{"compound": "SiSe2", "space_group": "Pa-3, #205", "method": "DFT (r2SCAN)", "density [g/cm³]": 5.281, "mean distance to the nearest neighbour [Å]": 2.521, "lattice constant a [Å]": 6.162, "mean distance from the Si site to its 6 nearest neighbours [Å]": 2.521, "measured": "SiSe2 (Ibam): density = 3.65 g/cm³"}